compound; space group; system; method; shortest Cu–Cu distance [angstrom]; d_min(Cu–Ir) [angstrom]; shortest Ir–Ir distance [angstrom]
Ir; Fm-3m; randomly placed Cu atoms on Ir sites, 12.0 per 100 lattice sites; PBEsol; 2.59; 2.65; 2.61